Calculated properties

With ωB97M-V/SMD//B3LYP-D4, we obtain for Si-N bond breaking by H2O, with assistance from NH$_3$, in the water-solvated Si(CH$_3$)(NH$_2$)$_2$-NHSiH$_3$ cluster model of SiCN (3 further explicit waters, etchant at 1 mol/L, an alternative to the lowest path found, associative path) (remark: this method missed its lab check; ωB97M-V's Si-N barriers are far below those from measured etch rates) a Gibbs energy barrier at 25 °C (largest rise from the reactants or any minimum reached first) of 83.7 kJ/mol.
Calculations on randomly distributed Cu_Al substitutional defects in Al$_3$Sc (scandium trialuminide) (Pm$\bar{3}$m, No. 221) (5.8 per 100 lattice sites, or 8% of the Al sites, atoms at rest, averaged over directions) with PBEsol + Kubo-Greenwood yield a residual resistivity of 23.4 μΩ cm and a residual resistivity per defect concentration of 4.1 μΩ cm per % of sites.